Computed values

HSE06 predicts that the O_As defect in zinc-blende gallium arsenide (charge 0, spin 1/2, about C3v symmetry, nucleus: As with 4 Ga at 2.44 to 2.46 Å, 2.46 Å from the atom with the most spin, mean of 3 alike) (remark: this charge is never the stable one; the isotropic part lacks core polarization; in a test radical the isotropic part was over 25% off the all-electron value) has an arsenic-75 hyperfine tensor eigenvalue with the smallest absolute value of 70.6 MHz, a ⁷⁵As principal hyperfine coupling constant of intermediate magnitude of 75.0 MHz and a ⁷⁵As principal hyperfine coupling constant of largest magnitude of 118 MHz.